Calculated properties

* tetragonal Ag$_2$CdSiSe$_4$ (I$\bar{4}$2m), +0.5% uniaxial strain along [001]: HSE06 average volume per atom 26.0 Å^3/atom